Calculated properties

a shorted capacitor of polar (Pca21) Hf0.5Zr0.5O2 (111) between Pt(111) electrodes, 6 cation planes thick, ordered alloy, fcc Pt strained to fit the film, abrupt single-domain model, polarization counted from cubic fluorite, with 1/2 O added and 1/2 H added for each outermost cation at its top interface, polarized away from the top interface by TASK on r2SCAN+rVV10 geometries (remark: the same calculation in HSE06 missed its lab check; an electrode reconstructed) → EC − EF at the interface that the polarisation points away from 3.48 eV, conduction-band offset from the electrode Fermi level (P toward the interface) 2.81 eV, hole barrier Φh at the interface with negative bound polarization charge 1.83 eV, hole SBH at the interface on the head side of the polarization vector 2.50 eV